DFT results

Al3Ni2 in P-3m1, no. 164, Y dissolved, element-rich limits at μ_i = μ_i(pure element) or where a vacancy formation energy reaches zero, other compounds neglected
functional: r2SCAN
remark: this method missed its lab check; this route is in doubt
equilibrium activation energy of diffusion by Ni vacancies, from its most stable site (Ni-rich): 6.34 eV
equilibrium activation energy of diffusion by Al vacancies, from its most stable site (Ni-rich): 2.63 eV
equilibrium activation energy of diffusion by Ni vacancies, from its most stable site (Al-rich): 2.13 eV
equilibrium activation energy of diffusion by Al vacancies, from its most stable site (Al-rich): 3.75 eV